DFT results

According to HSE06 hybrid DFT, the Co_{Si} defect (next to 4 Si) in ordered Ge0.25Si0.75 (space group P-4m2) (1 in every 24 substituted) (remark: doubtful) has a total magnetization of the cell of 1 Bohr magnetons and a largest single-site spin moment (m_max) of 1.347 Bohr magnetons.
According to r2SCAN meta-GGA, the In_{Mg} defect in α-magnesium hydride (1 in every 16 substituted) (remark: doubtful: the moment doesn't fit the electron count, so bands are partly filled on this k-mesh) has a total magnetization of the cell of 0.556 Bohr magnetons and a largest single-site spin moment (m_max) of 0.158 Bohr magnetons.
At the DFT (PBE) level, the Pt_{Li} defect in Li2PNO6 (space group R32) (12.5% Pt doping) shows a total magnetization of the cell of 1 Bohr magnetons and a largest single-site spin moment (m_max) of 0.725 Bohr magnetons.
According to AM05, In substituting for Pb in rock-salt PbTe (space group Fm-3m) (1 in 16) (remark: doubtful) has a total magnetization of the cell of 0.246 Bohr magnetons and a largest single-site spin moment (m_max) of 0.048 Bohr magnetons.
According to PBE+D3, the V_{Ga}⁰ defect (site 4 of 5) in Ga5InAs6 (space group P1) (simulation box of 24 atoms) (remark: doubtful) has a total magnetization of the cell of 0.384 Bohr magnetons and a largest single-site spin moment (m_max) of 0.054 Bohr magnetons.
At the DFT (PBEsol) level, the V_{Mg}⁰ defect in chalcopyrite magnesium silicon nitride (space group I-42d) (simulation box of 32 atoms) shows a total magnetization of the cell of 2 Bohr magnetons and a largest single-site spin moment (m_max) of 0.298 Bohr magnetons.
According to DFT (PBE), the V_{Ga}⁰ defect (next to 1 As and 3 P) in Al3Ga2P2As3 (space group Cm) (simulation box of 30 atoms) (remark: doubtful: the moment doesn't fit the electron count, so bands are partly filled on this k-mesh) has a total magnetization of the cell of 1.359 Bohr magnetons and a largest single-site spin moment (m_max) of 0.154 Bohr magnetons.
At the r²SCAN+rVV10 level, the Li_{i}⁰ defect in NbTaLiNaO6 (space group R3) (simulation box of 40 atoms) (remark: doubtful) shows a total magnetization of the cell of 0.333 Bohr magnetons and a largest single-site spin moment (m_max) of 0.038 Bohr magnetons.
According to PW91, the In_{Si} defect in β-silicon nitride (1 in every 12 substituted) (remark: doubtful) has a total magnetization of the cell of 0.379 Bohr magnetons and a largest single-site spin moment (m_max) of 0.168 Bohr magnetons.
According to r²SCAN+rVV10, the V_{Ti}⁰ defect in half-Heusler titanium cobalt antimonide (space group F-43m) (simulation box of 24 atoms) has a total magnetization of the cell of 2 Bohr magnetons and a largest single-site spin moment (m_max) of 0.843 Bohr magnetons.
According to DFT (PBE), the Sc_{Zr} defect in calcium zirconium oxide (space group P3m1) (ε_biaxial = +2%, strain plane (0001) in the ordered-cell basis, doping level 1/6) has a total magnetization of the cell of 1 Bohr magnetons and a largest single-site spin moment (m_max) of 0.102 Bohr magnetons.
According to rev-vdW-DF2, the Se_{Mo}⁰ defect (site 1 of 4) in ordered MoS0.25Se1.75 (space group P3m1) (simulation box of 36 atoms) (remark: doubtful) has a total magnetization of the cell of 0.141 Bohr magnetons and a largest single-site spin moment (m_max) of 0.039 Bohr magnetons.
According to revPBE, the Mg_{Sn} defect in ordered Si0.5Ge0.25Sn0.25 (space group P-4m2) (25% Mg-doped, under +2% (001) epitaxial strain) (remark: doubtful: a missing or small moment may come from starting with too little spin, or none) has a total magnetization of the cell of 0.000 Bohr magnetons and a largest single-site spin moment (m_max) of 0.000 Bohr magnetons.
According to PBE+D3, the Cd_{Li} defect in AuLiS (space group Fddd) (1 in every 8 substituted) (remark: doubtful: the moment doesn't fit the electron count, so bands are partly filled on this k-mesh) has a total magnetization of the cell of 0.556 Bohr magnetons and a largest single-site spin moment (m_max) of 0.078 Bohr magnetons.
According to DFT (PBE), the V_{Ga}⁰ defect in Al2GaInO6 (space group R3) (simulation box of 40 atoms) has a total magnetization of the cell of 3 Bohr magnetons and a largest single-site spin moment (m_max) of 0.358 Bohr magnetons.
At the vdW-DF-cx level, the Bi_{Zr} defect in SnZrBa2O6 (space group P4/mmm) (1 in every 4 substituted) (remark: doubtful) shows a total magnetization of the cell of 0.000 Bohr magnetons and a largest single-site spin moment (m_max) of 0.000 Bohr magnetons.